| Formula | Symmetry | Case | Theory | Remark | Result |
|---|---|---|---|---|---|
| CoCuSi2 | Pmc21 | (010) surface, 5.6 Å film | AM05 | - | density of states within about 0.2 eV of the Fermi energy 0.632 states/eV per atom |
| PtNi2Si6 | P-3m1 | (11-20) surface, 5.9 Å film | PBE | - | density of states within about 0.2 eV of the Fermi energy 0.519 states/eV per atom |
| Ti$_2$VC$_3$ (001) surface | Immm | 4.5 Å thick film | LDA | - | density of states within about 0.2 eV of the Fermi energy 0.548 states/eV per atom |
| hexagonal GaTe | P6$_3$/mmc | - | LDA | doubtful | density of states within about 0.2 eV of the Fermi energy 0.017 states/eV per atom |
| VC | - | (001) film, about 8 Å thick, with W for the outermost V | rev-vdW-DF2 | - | density of states within about 0.2 eV of the Fermi energy 0.538 states/eV per atom |
| IrSi$_2$ | - | thin film exposing the (111) face, t ≈ 10 Å, outermost Si atoms replaced with Al | WC+SOC | - | density of states within about 0.2 eV of the Fermi energy 0.456 states/eV per atom |
| Ta$_2$Nb$_2$CN$_3$ (010) surface | C2/m | 6.0 Å thick film | r²SCAN | - | density of states within about 0.2 eV of the Fermi energy 0.502 states/eV per atom |
| rock-salt CeS (110) surface | - | 11.9 Å thick film | PBEsol | - | density of states within about 0.2 eV of the Fermi energy 2.951 states/eV per atom |
| CrFeTe2 | Imm2 | - | AM05 | - | density of states within about 0.2 eV of the Fermi energy 0.854 states/eV per atom; spin polarisation in the vicinity of the Fermi level -30.31 %; maximum local spin moment 3.604 μB |
| RuNiAl$_2$ (110) surface | P4/mmm | 6.3 Å thick film | PBE | - | density of states within about 0.2 eV of the Fermi energy 0.481 states/eV per atom |
| Si$_2$CGe (10$\bar{1}$0) surface | P6$_3$mc | 5.9 Å thick film | PBEsol | - | density of states within about 0.2 eV of the Fermi energy 0.436 states/eV per atom |
| MnP-type NiSi | Pnma | - | LDA | - | density of states within about 0.2 eV of the Fermi energy 0.264 states/eV per atom |